Calculated properties

InMo2Sn3 (space group Fmm2) by DFT-PBEsol => Debye temperature (elastic) 335.9 K